Computed values

Task: estimate the MACE-MPA-0 (machine-learned potential) result for ZnSiSe<sub>3</sub>(11-20) surface (No. 161) (6.5 Å film) (remark: doubtful: the cells may differ in a second way, such as a distortion that only some of them made, so their differences needn't come from the stated change).
Answer: surface energy σ -0.04 J/m^2